Formula  System  Method  Remark  O contribution to the conduction band minimum [%]  Spin splitting at the bottom of the conduction band (E_minority − E_majority) [eV]
AlP (F-43m) with a substitutional oxygen concentration of 1.5×10²¹ cm⁻³ (6.25% of the phosphorus sublattice)  neutral dopant in a 3m configuration, repeated periodically, cell clamped at the dopant-free r2SCAN lattice, SO coupling ignored  LAK on r2SCAN geometries  not checked against measurements  1.7  -0.117